Computed values

[ωB97M-V/SMD//B3LYP-D4 with no outer waters] aqueous [WF3(OH)(H2O)2], octahedral, triplet: smallest WBI between W and a bonded F atom = 0.55, max. WBI(W–F) = 0.62, WBI(W–OH) = 0.92, smallest W–O(water) Wiberg bond index (WBI) = 0.27, largest Wiberg index between tungsten and any aqua ligand = 0.33